Simulation summary

rhombohedral AgSbHf$_{2}$O$_{6}$ (R3, no. 146); DFT-PBE (remark: doubtful); lattice constant c 17.73 Å
hexagonal HgZnS$_{2}$ (P-6m2, no. 187); MACE-MPA-0 (machine-learned potential); bulk modulus 53 GPa